DFT results

* RhAl [No. 221], C at a vacancy trap on the Rh sublattice, C coordinated by 4 Al and 1 Rh, vacancy formation energy included, C referenced to diamond and removed Rh to elemental Rh: RPBE on rescaled r²SCAN geometries (remark: not checked against measurements) dissolution energy neglecting zero-point vibrations 4.66 eV
* amorphous InGaZnO$_4$, O atom (bonded to 3 In and 1 Zn; 3.76 Å from the defect) at interstitial H (charge -1; as a hydroxyl; nearest metals Zn at 2.4 Å, Zn at 2.6 Å, In at 2.8 Å, In at 2.8 Å and In at 2.9 Å): DFT-r2SCAN (remark: not checked against measurements; a learned potential made the glass; it may ionize in a larger cell; metals trap two of the electrons, and in HSE06 such forms are almost never as stable as charge +1; without the cell's charged background, about 0.2 eV higher per unit of positive charge; with the core hole its sign may differ) initial-state contribution to the O 1s binding energy shift from the average over O atoms in the defect-free film 0.06 eV, ΔE$_B$(O 1s, initial state) with respect to the same site in the defect-free cell -0.05 eV
* bare Ru(0001), reaction Ru(tmm)(CO)3 → Ru(tmm)(CO)2* + CO* (Ru(tmm)(CO)3 = tricarbonyl(trimethylenemethane)ruthenium) at a full inhibitor layer of butylamine (bound by BuNH2 → C4H10N* + ½ H2; 2.5 per nm²), 1.57 nm² cell, gas at 10 Pa: transition-state theory on rev-vdW-DF2//r²SCAN+rVV10 (remark: not checked against measurements; from a constrained structure, not a true saddle; the inhibitors move aside, over an unknown barrier; the rate leaves out the wait in a deeper state, so may be far too fast; the top may be a constrained point on the way into the layer; with estimated vibrations) log10 k$_{fwd}$ (k$_{fwd}$ in s⁻¹, adsorbed reactant) at 250 °C 2.0
* the reaction Al(acac)(CH3)* → Al(CH3)* + acac* on Al-terminated θ-CuAl2(001), acac: acetylacetonate: rev-vdW-DF2 (remark: this method puts whole depositions too far uphill; the surface itself rearranges) reaction energy for separately adsorbed reactants and products 0.58 eV
* Si(100)-(2×1) passivated with one H per dimer atom (two per dimer), etch step (*O)(*Si)(*SiH)SiF + HF(g) + H2O(g) → (*O)(*Si)SiF2 + *SiH2 + H2O(g) (HF breaking the Si-Si dimer bond, with H2O as the proton's relay; O inserted in one of its back bonds), 1.18 nm² slab cell: rev-vdW-DF2//r²SCAN+rVV10 (remark: r2SCAN+rVV10 missed its lab check on barriers) intrinsic barrier from the adsorbed state 1.05 eV, transition-state energy relative to the separated reactants 0.21 eV, E$_a$,rev (from the adsorbed products) 2.15 eV
* AlMeCl2 adsorbed on bare α-Al2O3(0001), undissociated, 0.73 molecules/nm²: r²SCAN+rVV10 minimum Cl-Al distance between adsorbate Cl and surface Al 2.25 Å, minimum C-Al distance between adsorbate C and surface Al 2.14 Å, minimum Al-O distance between adsorbate Al and surface O 1.86 Å, largest Al-Cl bond length change upon adsorption 0.340 Å, largest Al-C bond length change upon adsorption 0.238 Å, largest C-H bond length change upon adsorption 0.026 Å
* CH$_4$/β-Si$_3$N$_4$(0001) with 6.0 F nm⁻² and 6.0 NH nm⁻², undissociated, 0.67 molecules/nm²: r²SCAN+rVV10 smallest interatomic distance between non-bonded adsorbate H and surface H atoms 2.19 Å, largest C-H bond length change upon adsorption 0.002 Å
* reaction TaI$_5$(gas) + 13/12 Si$_3$H$_8$(gas) ⟶ TaSi$_2$(solid) + 5/4 SiI$_4$(gas) + 13/3 H$_2$(gas): rev-vdW-DF2 (remark: this method missed its lab check, putting depositions too far uphill) reaction energy (electronic) -1.93 eV, reaction free energy at 200 °C with each gas at 1 bar -3.66 eV, reaction free energy at 300 °C with each gas at 1 bar -3.98 eV, reaction free energy at 400 °C with each gas at 1 bar -4.30 eV
* gas-phase reaction PH2(OH) → PH + H2O: transition-state theory on ωB97M(2)//PBE0-D3(BJ) (remark: not checked against measurements; the products need a change of spin) log10 of the high-pressure-limit unimolecular rate constant k∞ in s⁻¹ at 200 °C -16.9, log10 of the high-pressure-limit unimolecular rate constant k∞ in s⁻¹ at 300 °C -11.6, log10 of the high-pressure-limit unimolecular rate constant k∞ in s⁻¹ at 400 °C -7.8
* gas-phase reaction Sn(OH)4 → Sn(OH)3 + OH: CCSD(T)//PBE0-D3(BJ) (remark: not checked against measurements) BDE_298 377.7 kJ mol⁻¹
* TiBr$_4$ + HCl → TiBr$_3$Cl + HBr (gas-phase protonolysis): PW6B95-D3(BJ)//ωB97X-D3(BJ) (remark: the same calculation in ωB97M-V missed its lab check on activation energies) activation enthalpy ΔH‡ at 298 K for the singlet pathway from isolated reactants 51.4 kJ mol⁻¹
* amorphous SiO2 with 4.1 OH per nm², reaction [CO2]H* + RuO4 → [CO2]ORuO2(OH)* at a full inhibitor layer of HCOOH (bound by HCOOH + OH* → CHO2* + H2O; 4.1 per nm²), 1.45 nm² cell: HSE06-D3(BJ)//r²SCAN+rVV10 (remark: not checked against measurements; one patch of a glass that a learned potential made; the slab has a lower form) reaction energy before product desorption, relative to the separated reactants -3.20 eV
* bare Ir(111) slab, surface Ir atom (bonded to 9 Ir, and to O of the adsorbate; 0.1 Å above the adsorbate-free surface's top heavy atom) beside intact adsorbed AlMe2(OiPr), areal coverage of 0.98 per square nanometer: r²SCAN on r²SCAN+rVV10 geometries (remark: partly dissociated, with a bond stretched by over 18%) atoms-in-molecules (AIM) charge on Ir in the ground state 0.12 e, Bader charge on Ir in the core-hole state, including the charge of the hole -0.04 e
* Al dopant on the Zn sublattice at the (10$\bar{1}$0)-plane 180° domain wall in wurtzite ZnO, IDB* zigzag wall, q = +1, 201 Å² of wall per defect, wall kept planar as it moves: HSE06 on r²SCAN+rVV10 geometries (remark: not checked against measurements; uncorrected for its images' field, which can attract the wall) barrier to the wall stepping through the defect in the more favorable direction 2.648 eV, energy barrier for the DW to step through the point defect, hard direction of motion 2.795 eV, overall energy barrier for the domain wall to pass the defect, easier direction 2.989 eV, maximum cumulative energy rise as the domain wall passes the defect, harder direction 2.991 eV
* gas-phase dissociative electron attachment e⁻ + BH2(NEt2) → BH(NEt2) + H⁻: CCSD(T)//ωB97X-D3(BJ) (remark: not checked against measurements) thermodynamic threshold energy at 0 K 3.80 eV
* monoclinic HfO$_2$ [No. 14], Rh interstitial (Rh$_\text{i}$), total magnetic moment 0 μB for q = +1 and 1 μB for q = 0: HSE06 + one-dimensional multiphonon theory (remark: one charge is never the lowest (negative U); a lower electronic state was found; other routes probably dominate; such values missed their lab check badly, and real capture can be far faster) direct NMP electron capture cross section, 300 K, charge state +1 3.8e-17 cm², direct NMP electron capture cross section, 150 K, charge state +1 8.3e-17 cm², direct NMP electron capture cross section, 450 K, charge state +1 2.3e-17 cm², C$_n$ (300 K, direct multiphonon capture, defect charge q = +1 before capture) 3.6e-10 cm³/s, activation energy of the electron capture cross-section near 300 K, charge state +1 -0.03 eV
* S at the fcc Rh Σ7 (321)[$\bar{1}$11] symmetric tilt GB, one Rh atom replaced by solute per 0.81 nm² of GB, 1.0 Å from the boundary plane: DFT-r2SCAN (remark: this method missed its lab check) energy of the segregated solute minus that of the solute on a substitutional site in bulk Rh -0.91 eV
* single Li adatom on a free-standing pristine 1H-WS$_2$ monolayer: RPBE on r²SCAN+rVV10 geometries (remark: not checked against measurements) energy barrier for passing through the monolayer from the landing site 4.69 eV
* W(110) (clean surface), inhibitor layer of ethanol (bound by EtOH → C2H5O* + ½ H2), in-plane cell area 1.48 nm²: RPBE//r²SCAN+rVV10 (remark: r2SCAN+rVV10 missed its lab check on layers' densities and losses) reaction energy per added molecule from 5.4 to 6.1 per nm² 0.25 eV, reaction energy per added molecule from 6.1 to 6.7 per nm² 0.66 eV, reaction energy per added molecule from 6.7 to 7.4 per nm² 1.25 eV
* free-standing (110) slab of monoclinic (P21/c) ZrO$_2$ with 8 cation layers, lattice relaxed parallel to the surface, original as-cut areas, both faces bare: r²SCAN+rVV10 (remark: not checked against measurements; the k-mesh can miss a band edge) mean electron affinity χ of the two faces, referenced to the bulk conduction band minimum 2.02 eV
* adlayer of MoCp on Si-terminated Mo3Si(110), slab cell with a surface area of 2.03 nm²: r²SCAN+rVV10//rev-vdW-DF2 (remark: not checked against measurements) integral formation energy per adsorbate at 3.9 nm⁻², Mo(s)/CH$_4$(g)/H$_2$(g) references 5.61 eV
* amorphous In-Ga-Zn oxide (In:Ga:Zn = 3:1:2), Zn atom (neighbours O at 1.83, 1.90 and 1.92 Å; nearest metal Zn at 2.83 Å; 2.49 Å from the defect) at an O vacancy (charge +2; the missing O was bonded to 2 In and 2 Zn; nearest metals Zn at 1.9 Å, In at 2.2 Å, In at 2.3 Å, Zn at 2.5 Å and In at 3.6 Å): DFT-r2SCAN (remark: such values missed their lab check; a learned potential made the glass) C_Q(⁶⁷Zn) 51.3 MHz, electric field gradient asymmetry parameter 0.48
* Mo(110) (clean surface), reaction Ru(tmm)(CO)3 → Ru(tmm)(CO)2* + CO* (Ru(tmm)(CO)3 = tricarbonyl(trimethylenemethane)ruthenium) at a full inhibitor layer of (dimethylamino)trimethylsilane (bound by SiMe3(NMe2) → SiC5H14N* + ½ H2; 2.0 per nm²), less one molecule per cell,, lateral cell area 1.54 nm², under 10 Pa of gas: transition-state theory on optB88-vdW//r²SCAN+rVV10 (remark: not checked against measurements; from a constrained structure, not a true saddle; the product can fall back, so it assumes a further step that takes 1 s; with estimated vibrations) log10 of the net rate per site in s⁻¹ at 150 °C, for this reaction in the absence of competing ones -5.1, log10 of the net rate per site in s⁻¹ at 250 °C, for this reaction in the absence of competing ones -4.1, log10 of the net rate per site in s⁻¹ at 350 °C, for this reaction in the absence of competing ones -3.3
* gas-phase reaction PtF5 → PtF4 + F: rev-vdW-DF2//PBE0-D3(BJ) (remark: not checked against measurements; spin-orbit coupling is treated only roughly) enthalpy of reaction at 298 K 176.5 kJ mol⁻¹